Crystal & Space group & Case & Method & Remark & Result \\
\hline
rhombohedral AlLaO3 & R-3c & interstitial hydrogen diffusion, path: the lowest for long-range travel within one plane, charge -1 & HSE06 & not checked against measurements & migration energy 1.01 eV \\
Mo adatom defect in free-standing monolayer phosphorene & - & - & r²SCAN+rVV10 with spin–orbit coupling & the same atoms are lower as another defect; such values missed their lab check & (1+/0) level relative to the valence band maximum -0.34 eV; (1+/0) level's depth below the conduction band minimum 1.37 eV; position of the +1/0 defect transition level relative to E_vac -5.54 eV; (0/1-) level relative to the valence band maximum 1.17 eV; (0/1-) level's depth below the conduction band minimum -0.14 eV; position of the 0/-1 defect transition level relative to E_vac -4.02 eV \\
amorphous indium-zinc oxide (2:1 In:Zn) & - & O atom (bonded to 3 In; 1.85 Å from the defect) at interstitial H (charge +1; as a hydroxyl; nearest metals In at 2.6 Å, Zn at 2.6 Å, In at 2.7 Å, In at 3.1 Å and In at 3.2 Å) & r²SCAN & not checked against measurements; a learned potential made the glass; includes a lasting rearrangement of the glass; without the cell's charged background, about 0.2 eV higher per unit of positive charge; with the core hole its sign may differ & O 1s binding energy shift in the initial-state approximation, relative to the O mean in the pristine film 0.34 eV; initial-state ΔBE(O 1s) vs. the same atom without the defect 0.23 eV \\
GaAs & F-43m & in shear on (111) along [-1-12], other stresses relaxed & HSE06 on r²SCAN geometries & the same calculation in r2SCAN missed its lab check & ideal shear strength (estimated at the r2SCAN peak strain) 10.6 GPa \\
fluorinated m-ZrO2(-111), F areal density 18.0 × 10¹⁴ cm⁻² & - & reaction Zr* + 4 F* + 2 Zn(C2H5)2(g) → Zr vacancy + ZrF2(C2H5)2(g) + 2 ZnF(C2H5)(g) at a top Zr atom (originally bonded to already come out onto the surface, 6.4 Å from its site, and has 6 F), in a rebuilt form of the surface, 1.33 nm² cell & RPBE//r²SCAN+rVV10 & r2SCAN+rVV10 missed its lab check on which materials etch; the surface has many rebuilt forms, and lower ones may exist; the surface is metastable, as it has a lower form & overall ΔE per removed atom 3.43 eV \\
W & Im-3m & in compression along [111], other stresses relaxed & r²SCAN & - & ΔV/V0 at a compressive strain of 0.8% -0.3 %; ΔV/V0 at a compressive strain of 2% -0.9 %; ΔV/V0 at a compressive strain of 4% -1.7 %; ΔV/V0 at a compressive strain of 6% -2.6 %; ΔV/V0 at a compressive strain of 8% -3.7 %; ΔV/V0 at a compressive strain of 10% -4.7 % \\
θ-Al2O3 & - & aluminum vacancy, charge -1, spin 1, on the Al site with 4 O at a mean 1.77 Å, about C2h symmetry, nucleus: Al with 6 O at 1.85 to 2.02 Å, 1.89 Å from the atom with the most spin, mean of 4 alike & HSE06 & - & quadrupole coupling constant CQ(²⁷Al) 3.41 MHz; η_EFG 0.20; Voronoi spin population of the atom -0.005 electrons; s-projected spin magnetization within the atom's PAW sphere -0.003 electrons; p contribution to the site's PAW-sphere spin magnetisation -0.005 electrons \\
the reaction TiNF3* + H* → TiNF2* + HF* on N/Ti-terminated TiN(100) & - & - & RPBE//rev-vdW-DF2 & freeing the products takes more than this barrier; a reactant or product has no intact minimum & ETS − EIS, with the reactants adsorbed separately as the initial state 1.40 eV \\
amorphous HfO2 surface bearing 6.7 OH groups per nm² & - & reaction O-H* + Hf(NEtMe)4 → O-Hf(NEtMe)3* + HNEtMe (Hf(NEtMe)4 = tetrakis(ethylmethylamido)hafnium) at a full inhibitor layer of acetylacetone (enol) (bound by Hacac + OH* → C5H7O2* + H2O; 3.3 per nm²), 1.19 nm² cell, gas at 10 Pa & transition-state theory on rev-vdW-DF2//r²SCAN+rVV10 & not checked against measurements; a surface atom is drawn up, over an unknown barrier; an unconfirmed saddle; crowded by its periodic images; one patch of a glass that a learned potential made; with estimated vibrations & Arrhenius activation energy of the reaction from the adsorbed state at 250 °C 2.01 eV; log10 of the surface reaction rate constant relative to the adsorbed state, k in s⁻¹, T = 250 °C -10.0 \\
HCO adsorbed on Ru(10-15) precovered with 0.6 cymene per nm² & - & 1.69 nm² cell, cymene: p-cymene & rev-vdW-DF2 & this method missed its lab check on clean surfaces; the search may have missed a lower arrangement of the layer & ΔE_form with CH4, H2O and H2 gases as the energy reference 0.63 eV \\
subsurface interstitial O under the Al-terminated RuAl(100) surface & - & 1.4 O atoms/nm², most stable site up to 2.15 Å deep & r²SCAN+rVV10 on rescaled rev-vdW-DF2 geometries & the same calculation in rev-vdW-DF2 missed its lab check on pure metals & absorption energy (O referenced to gas-phase H2O − H2, negative = exothermic) 2.63 eV; energy relative to adsorbed O 3.78 eV \\
amorphous InGaZnO_x (In/Ga/Zn molar ratio 3/2/1) & - & metal with a share of the trapped electrons at an O vacancy holding one H (charge -1; with two electrons trapped on metals) & LAK on r²SCAN geometries & such values missed their lab check, which had only other elements; a learned potential made the glass; most sites may ionize in a larger cell; some sites include a lasting rearrangement of the glass; most sites are probably less stable than at charge +1 & mean absolute ¹¹⁵In NQCC (C_Q) for 9 sites occupied by In 274 MHz; min. absolute ¹¹⁵In QCC (C_Q, 9 In sites) 125 MHz; ¹¹⁵In C_Q magnitude (max. of 9 In sites) 429 MHz; site-to-site variation in the absolute ¹¹⁵In quadrupole coupling constant C_Q (1σ, 9 indium sites) 103 MHz \\
Al3Nb & I4/mmm & bound F–vacancy pair, with the vacancy on the Al site,, the lowest of the inequivalent Al sites, F next to 1 Al and 2 Nb, including the vacancy's formation, F taken from HF with release of H2, removed Al referred to the pure element & PBEsol on rescaled r²SCAN geometries & not checked against measurements & heat of solution without zero-point correction 3.06 eV; energy of solution corrected for zero-point vibrations using r2SCAN frequencies 3.00 eV \\
quartz (SiO2) & P3221 & oxygen vacancy neighboring a phosphorus-on-silicon substitution, charge 0, spin 1/2, about C1 symmetry, nucleus: P with 3 O at 1.60 to 1.64 Å, part of the defect, 2.62 Å from the atom with the most spin & r²SCAN on HSE06 geometries & the isotropic part lacks core polarization & ³¹P Fermi contact hyperfine constant 1680 MHz; ³¹P dipolar HFC A_dip (A∥ = A_iso + 2A_dip) 85.0 MHz \\
amorphous In-Ga-Zn oxide (In:Ga:Zn = 2:1:2) & - & Zn atom (bonded to 5 O; to 6 O without the defect; 2.84 Å from the defect) at an O vacancy holding two H (charge +2; as one H on metal and a hydroxyl; the missing O was bonded to 2 In and 2 Zn; nearest metals In at 2.2 Å, In at 2.6 Å, Zn at 2.7 Å, Zn at 3.0 Å and In at 3.8 Å) & r²SCAN & such values missed their lab check; a learned potential made the glass; the structure isn't a minimum in HSE06 & ⁶⁷Zn quadrupolar coupling constant C_Q -30.0 MHz; quadrupolar asymmetry 0.84 \\
gaseous ZnCpCl & - & name: chloro(cyclopentadienyl)zinc & ωB97X-D3(BJ) & - & zero-point energy 2.314 eV \\
RhSi & P213 & freestanding 1.07-nm-diameter nanowire oriented along the [110] direction, 46 atoms per repeat, as Rh23Si23, 300 K, current along the wire, by projection on atomic spheres & r²SCAN & - & relative contribution of under-coordinated atoms to the ballistic conductance 75.0 % \\
CN adlayer on Mo/Si-terminated t-MoSi2(110) & - & 1.25 nm² cell & RPBE//rev-vdW-DF2 & not checked against measurements & integral formation energy per adsorbate at 0.8 nm⁻² coverage, vs. CH4(g), NH3(g) and H2(g) 2.81 eV; integral formation energy per adsorbate at 2.4 nm⁻² coverage, vs. CH4(g), NH3(g) and H2(g) 2.79 eV; integral formation energy per adsorbate at 5.6 nm⁻² coverage, vs. CH4(g), NH3(g) and H2(g) 2.99 eV; integral formation energy per adsorbate at 6.4 nm⁻² coverage, vs. CH4(g), NH3(g) and H2(g) 3.07 eV \\
single aluminum atom adsorbed on the Al/Li-terminated (110) facet of Al3Li in the L12 phase & - & top atoms shifted to the lowest form found in the cut's own cell & RPBE & not checked against measurements; its lowest form is Al on Li's site plus Li adatom; this form of the face wouldn't be stable in equilibrium & effective formation energy E_f,eff at T = 300 °C, referenced to the stoichiometric bulk 0.41 eV \\
free pair of neutral scandium and bromine atoms & - & lowest electronic state found, positive if the Br end is positive & scalar-relativistic r²SCAN & - & electric dipole moment μ(r = 2 Å) -2.49 D; electric dipole moment μ(r = 2.2 Å) -3.07 D \\
the Σ35 (513)[11-2] symmetric tilt grain boundary in rock-salt ZrN & - & - & r²SCAN + Landauer transport & this method missed its lab check on pure metals' clean boundaries; may not be converged & area-normalized resistance 0.767 fΩ m²; mean electron reflectance 46.4 %; G/A (Landauer) 0.6050 ×10¹⁵ S/m² \\
N2* on Si-terminated HfSi(210) (cell axes b < c < a) & - & - & detailed balance with unit sticking on optB88-vdW//rev-vdW-DF2 & the same calculation in rev-vdW-DF2 missed its lab check on binding energies & log10 of the thermal desorption rate constant k_des in s⁻¹ at 200 °C 7.5; log10 of the thermal desorption rate constant k_des in s⁻¹ at 300 °C 8.7; log10 of the thermal desorption rate constant k_des in s⁻¹ at 400 °C 9.6 \\
O interstitial in amorphous In-Ga-Zn-O (In:Ga:Zn = 3:1:1) & - & at a site where it rests at charge 0 as a peroxide ion, with O bonded to In at 2.26 Å, In at 2.29 Å, In at 2.31 Å, and O bonded to In at 2.27 Å, In at 2.28 Å, Fermi level at the conduction band minimum, against ½O2 & HISS & a learned potential made the glass; not checked against measurements, and a related check on crystals missed; one site in one model & defect formation energy E^f[X^q] for q = 0 0.52 eV; defect formation energy E^f[X^q] for q = -2 -0.58 eV \\
MgO & - & tin-on-magnesium substitution, charge +2, no free-carrier scattering, 1e20 defects/cm³ & HSE06 (partly with r²SCAN force constants) + T-matrix and Boltzmann transport & the same calculation in r2SCAN missed its lab check on dopants that give free carriers & mean inverse phonon lifetime at 2 THz from the defect mass difference alone 2.3 ns⁻¹; mean inverse phonon lifetime at 3 THz from the defect mass difference alone 29 ns⁻¹; mean inverse phonon lifetime at 4 THz from the defect mass difference alone 370 ns⁻¹; mean inverse phonon lifetime at 6 THz from the defect mass difference alone 70 ns⁻¹; mean inverse phonon lifetime at 8 THz from the defect mass difference alone 29 ns⁻¹; mean inverse phonon lifetime at 12 THz from the defect mass difference alone 21 ns⁻¹ \\